With a mean-field microkinetic model on rev-vdW-DF2 (worse than guessing on published processes), we obtain for thermal ALD of Mo5Si3 on Si-terminated Mo5Si3(110) using MoH2Cp2 and SiH3Cl dosed in that order (doses: 10 Pa for 2 s then 100 Pa for 10 s, with 5 s purges) (remark: this model missed its lab check; the model has no sink for the precursor's carbon, so any that stays limits growth; no growth of Mo5Si3, with solid C favoured; that may be false, as this functional puts deposition too far uphill) a net Mo gain per ALD cycle at a substrate temperature of 100 °C of 0.00 atoms/nm², a net Si gain per ALD cycle at a substrate temperature of 100 °C of 0.00 atoms/nm², a net Mo gain per ALD cycle at a substrate temperature of 200 °C of 0.00 atoms/nm² and a net Si gain per ALD cycle at a substrate temperature of 200 °C of 0.00 atoms/nm².
Calculations on thermal ALD of Mo on Mo(110) using MoO2Br2 and CH3CH(CH3)OH (doses: 10 Pa for 2 s then 100 Pa for 10 s, with 5 s purges) with a mean-field microkinetic model on optB88-vdW//rev-vdW-DF2 (worse than guessing on published processes) (remark: this model missed its lab check; saturation is unsure, as dense layers rebuild the surface; no growth of Mo, with solid MoO2 favoured; that may be false, as this functional puts deposition too far uphill) yield a net Mo gain per ALD cycle at a substrate temperature of 300 °C of 0.00 atoms/nm².